Simulation summary

Task: estimate the ωB97M-V with measured sublimation enthalpies result for the reaction MoOCl₄(g) + 1/2 CH₃CH(CH₃)OH(g) → Mo(s) + 3/2 CO(g) + 4 HCl(g), per Mo atom deposited (remark: this method missed its lab check).
Answer: ΔH_rxn(298 K) 1.04 eV